Calculated properties

compound & symmetry & experiment & method & result \\
\hline
CsSmSiS4 & P212121 & CsSmSiS4 (orthorhombic): density = 3.814 g/cm³ (single crystal, X-ray density) & r²SCAN & ρ 3.75 g cm⁻³; energy relative to the most stable decomposition products -54 meV atom⁻¹ \\
face-centered cubic Zr & - & Zr (P63/mmc): density = 6490 kg/m³, or 6.49 g/cm³ (343 K), cohesive energy = 6.25 eV per atom (0 K) & r²SCAN & ρ 6.49 g cm⁻³; crystal binding energy relative to isolated atoms 5.62 eV atom⁻¹; electronic DOS g(E$_F$) 1.431 per eV per atom \\